First-principles data

With r2SCAN, we obtain for hexagonal KScO2 (space group P6_3/mmc) a static permittivity of 15.
With r2SCAN, we obtain for tetragonal MgAg2TiS4 (space group I-42m) a static permittivity of 10.
Calculations on orthorhombic Na2PbI4 (space group Cmmm) (-2.4% biaxial strain in the (001) plane) with PBEsol yield a static permittivity of 10.
Calculations on tetragonal Rb2AgIrCl6 (space group I4/m) with PBEsol (remark: doubtful) yield a static permittivity of 9.
With PBEsol, we obtain for rhombohedral SrPdF6 (space group R-3) a static permittivity of 5.
With r2SCAN, we obtain for trigonal SrZrSO6 (space group P312) a static permittivity of 17.
Calculations on HgZn3S4 (space group P-43m) with PBEsol (remark: doubtful) yield a static permittivity of 11.
With r2SCAN, we obtain for tetragonal BaBiO2I (space group I4mm) (+4.5% shear strain between [100] and [001]) a static permittivity of 26.